Simulation summary

HSE06 run on Ti5In2Sb in I4/mmm finished: average DOS within approximately ±0.4 eV of the Fermi level = 0.572 states/eV per atom
r2SCAN run on Au₈Pd₃ in C2/m, neutral vacancy on the Au sublattice (site 1 of 4), 33-atom supercell finished: average DOS within approximately ±0.4 eV of the Fermi level = 0.303 states/eV per atom
r2SCAN run on AgRuY₂C in P4/mmm, B incorporated on the C sublattice, 1 of 6 replaced finished: average DOS within approximately ±0.4 eV of the Fermi level = 0.487 states/eV per atom
PBEsol run on GaRh₂Hf in I4/mmm finished: average DOS within approximately ±0.4 eV of the Fermi level = 0.285 states/eV per atom
optB88-vdW run on AlPbPt₆ in P4/mmm finished: average DOS within approximately ±0.4 eV of the Fermi level = 0.503 states/eV per atom
r2SCAN run on Pd8InGa2 in Immm, Zn substituting for Pd (next to 2 Ga, 2 In and 7 Pd), 1 in 24 finished: average DOS within approximately ±0.4 eV of the Fermi level = 0.333 states/eV per atom
HSE06 run on Pd₄Mg₃Sb in R3̄m, Ga incorporated on the Sb sublattice, 1 of 4 replaced finished: average DOS within approximately ±0.4 eV of the Fermi level = 0.248 states/eV per atom
r2SCAN+SOC run on In₂Ba₄O in P2₁/m finished: average DOS within approximately ±0.4 eV of the Fermi level = 0.720 states/eV per atom